rev-vdW-DF2 gives the reaction Hf(N(CH3)2)2Cp(NH)* → Hf(HN(CH3)2)(N(CH3)2)CpN* on Hf/N-terminated HfN(100) (remark: the barrier may be far too high, as the path may not begin at the reactant's lowest pose; further bonds break past the saddle) a N-H distance in the transition state (breaking bond) of 1.21 Å, a N-H distance in the transition state (forming bond) of 1.40 Å, a magnitude of the transition state's imaginary frequency (rigid slab) of 988 cm-1, a net Bader charge on the adsorbate in the transition state of -1.02 e and a zero-point correction to the forward barrier of -0.14 eV. rev-vdW-DF2 gives the decomposition of surface-bound N₂H₄ to surface-bound NH₂NH and H on Ru(0001) with 5.9 coadsorbed Cl atoms per nm² (surface cell area 1.02 nm²) a N-H distance in the transition state (breaking bond) of 1.52 Å, a magnitude of the transition state's imaginary frequency (rigid slab) of 1205 cm-1, a net Bader charge on the adsorbate in the transition state of -0.11 e and a zero-point correction to the forward barrier of -0.26 eV. rev-vdW-DF2 predicts that the reaction CH3CH(CH3)NH2* → CH3CH(CH3)NH* + H* on Co/Si-terminated CoSi2(110) has a N-H distance in the transition state (breaking bond) of 1.34 Å, a magnitude of the transition state's imaginary frequency (rigid slab) of 1153 cm-1, a net Bader charge on the adsorbate in the transition state of -0.35 e and a zero-point correction to the forward barrier of -0.19 eV. rev-vdW-DF2 predicts that the reaction NH3* → NH2* + H* on Rh(111) precovered with 1.9 (EtCp) per nm² (1.57 nm² cell) has a N-H distance in the transition state (breaking bond) of 1.64 Å, a magnitude of the transition state's imaginary frequency (rigid slab) of 902 cm-1, a net Bader charge on the adsorbate in the transition state of -0.22 e and a zero-point correction to the forward barrier of -0.27 eV. rev-vdW-DF2 predicts that the bond-breaking step N₂H₄* → NH₂NH* + hydrogen adatom on molybdenum (110) with a preadsorbed C₆H₆ density of 1.1 nm⁻² (surface cell area 1.75 nm²) has a N-H distance in the transition state (breaking bond) of 1.30 Å, a magnitude of the transition state's imaginary frequency (rigid slab) of 1201 cm-1, a net Bader charge on the adsorbate in the transition state of -0.33 e and a zero-point correction to the forward barrier of -0.17 eV. rev-vdW-DF2 gives CH₂NH₂* → CH₂NH* + H* on Si/Ti-terminated Ti₅Si₃(0001) (remark: the program warned about an electronic state) a N-H distance in the transition state (breaking bond) of 1.50 Å, a magnitude of the transition state's imaginary frequency (rigid slab) of 1124 cm-1, a net Bader charge on the adsorbate in the transition state of -1.03 e and a zero-point correction to the forward barrier of -0.23 eV. rev-vdW-DF2 gives the reaction HMe-amd* → Me-amd* + H* on Al-terminated Ni2Al3(10-11) (HMe-amd: N,N'-dimethylacetamidine, Me-amd: N,N'-dimethylacetamidinate) a N-H distance in the transition state (breaking bond) of 1.26 Å, a magnitude of the transition state's imaginary frequency (rigid slab) of 1099 cm-1, a net Bader charge on the adsorbate in the transition state of -0.91 e and a zero-point correction to the forward barrier of -0.17 eV. rev-vdW-DF2 gives the reaction NH* + O* → OH* + N* on Al/Cu-terminated θ-CuAl2(101) a N-H distance in the transition state (breaking bond) of 1.31 Å, a H-O distance in the transition state (forming bond) of 1.24 Å, a magnitude of the transition state's imaginary frequency (rigid slab) of 1242 cm-1, a net Bader charge on the adsorbate in the transition state of -3.06 e and a zero-point correction to the forward barrier of -0.13 eV. rev-vdW-DF2 gives the dissociation of adsorbed CCNH into adsorbed CCN and H on Pt(111) a N-H distance in the transition state (breaking bond) of 1.29 Å, a magnitude of the transition state's imaginary frequency (rigid slab) of 1003 cm-1, a net Bader charge on the adsorbate in the transition state of -0.14 e and a zero-point correction to the forward barrier of -0.19 eV.